First-principles data

formula & symmetry & case & functional & remark & result \\
\hline
Ta2AlC MAX phase & P63/mmc & (10-10) surface, 10.6 Å film & r2SCAN meta-GGA & - & nearest-neighbor distance averaged over all atoms 2.302 Å; separation of the film's two opposite outermost atomic planes 9.329 Å; shortest interatomic distance 2.132 Å \\
tetragonal HfMoO4 & I4_1/amd, #141 & chromium at the molybdenum position (Cr_{Mo}), 1 in 4 & SOGGA & doubtful: the run may have ended in a false, metastable or unconverged electronic or spin state & calculated widest DOS gap near the Fermi level EF 0.224 eV; calculated energy separation between the highest filled and lowest empty states 0.000 eV \\
tetragonal Cu4Pd2Co8NiPt & I4/mmm, #139 & - & MACE-MPA-0 (machine-learned potential) & - & average volume per atom 12.1 Å^3/atom \\
hexagonal BaFe2H6 & P6/mmm, #191 & - & DFT (PBEsol) & - & elastic tensor component C13 37.48 GPa; elastic tensor component C33 88.55 GPa; elastic tensor component C44 36.09 GPa; maximum atom-resolved spin moment 2.070 μB; νH 0.263; longitudinal wave speed cL in a polycrystal 4.937 km s⁻¹ \\
tetragonal Sc3Rh2Pt & P4/mmm, #123 & - & SevenNet-0 (machine-learned potential) & - & ΔHf -1.13 eV atom⁻¹ \\
rhombohedral Ti5C3P2 & R-3m, #166 & boron at the carbon position (B_{C}) (site 1 of 2), 1 in 12 & r²SCAN+D3(BJ)-ATM & - & substitutional energy 1.06 eV \\
tetragonal TiRh2Sn (100) surface & I4/mmm, #139 & 8.2 Å film & r2SCAN meta-GGA & - & N(E) within ~0.2 eV of EF 0.767 states/eV per atom \\
cubic Rb2CdNiF6 & Fm-3m, #225 & copper at the nickel position (Cu_{Ni}), 1 in 4 & DFT-LDA & not the ground state & total magnetic moment per cell 7 μB; maximum atom-resolved spin moment 1.672 μB \\
tetragonal Cs2SeF2Cl4 & I4/mmm, #139 & neutral cesium monovacancy (V_{Cs}), 36-atom cell & r2SCAN meta-GGA & - & mean radial shift ⟨Δr⟩ of the defect's first neighbours (negative if inward) 0.045 Å; largest host-atom relaxation distance 0.166 Å \\
Ti5VSn2O2 & Amm2 & - & r2SCAN meta-GGA & - & ΔHf -1.23 eV atom⁻¹ \\
MnAg3Pt5 & Imm2 & - & DFT (PBEsol) & - & average volume per atom 15.3 Å^3/atom \\
FrIBrCl & R3m & neutral F interstitial, 32-atom cell & r²SCAN+D4 & - & total magnetic moment per cell 1 μB; maximum atom-resolved spin moment 0.306 μB \\
tetragonal BaMn2Bi2 & I4/mmm, #139 & antimony at the bismuth position (Sb_{Bi}), 1 in 10 & r²SCAN+rVV10 & not the ground state & N(E) within ~0.4 eV of EF 0.536 states/eV per atom; spin polarization near the Fermi level -43.25 %; total magnetic moment per cell 47.05 μB; maximum atom-resolved spin moment 4.514 μB \\
tetragonal Ta3IrRh2 & P4/mmm, #123 & neutral tantalum monovacancy (V_{Ta}) (next to 4 Ir, 4 Rh and 4 Ta), 24-atom cell, from the pure elements & r²SCAN-L & doubtful: it includes the strain energy of another functional's geometry & formation enthalpy 1.96 eV \\
tetragonal IrNi2Ge & P4/mmm, #123 & - & PBEsol+DMFT & - & max. long-lived d moment (PM state) 0.148 μB; max. d-shell μ_inst 1.028 μB \\
rhombohedral KTlCl2 (11-20) surface & R3m, #160 & 10.8 Å film & mBEEF & doubtful: it includes the strain energy of another functional's geometry & surface formation energy 0.21 J m⁻² \\
monoclinic CaB2S4 & Cc, #9 & neutral boron-on-sulfur antisite defect (B_{S}) (site 2 of 4), 42-atom cell & HSE06 hybrid DFT & - & calculated widest DOS gap near the Fermi level EF 1.715 eV; calculated energy separation between the highest filled and lowest empty states 1.715 eV; total magnetic moment per cell 1 μB \\
cubic SiSn (001) surface & I2_13, #199 & 3.6 Å film, hydrogen-capped & DFT (PBEsol) & - & CBM depth below vacuum 3.11 eV \\
tetragonal RaZnPF & P4/nmm, #129 & - & HSE06 hybrid DFT & - & calculated VBM–CBM gap 1.11 eV \\
orthorhombic Co3Ni3Si4 & Pmm2, #25 & - & r2SCAN meta-GGA & - & N(E) within ~0.4 eV of EF 0.543 states/eV per atom; spin polarization near the Fermi level -22.20 %; maximum atom-resolved spin moment 1.318 μB \\
trigonal BaSr4Ta4O15 & P3m1, #156 & - & HSE06 hybrid DFT & - & calculated VBM–CBM gap 4.53 eV \\
monoclinic Co2Cu5 (001) surface & C2/m, #12 & 7.6 Å film & r2SCAN meta-GGA & - & surface formation energy 2.62 J m⁻² \\
cubic BaBi3 (311) surface & Pm-3m, #221 & 4.6 Å film & DFT (PBEsol) & - & surface formation energy 0.46 J m⁻² \\
rhombohedral VRuCoSi3 & R3m, #160 & platinum at the ruthenium position (Pt_{Ru}), 1 in 4 & HSE12s & - & N(E) within ~0.4 eV of EF 0.379 states/eV per atom \\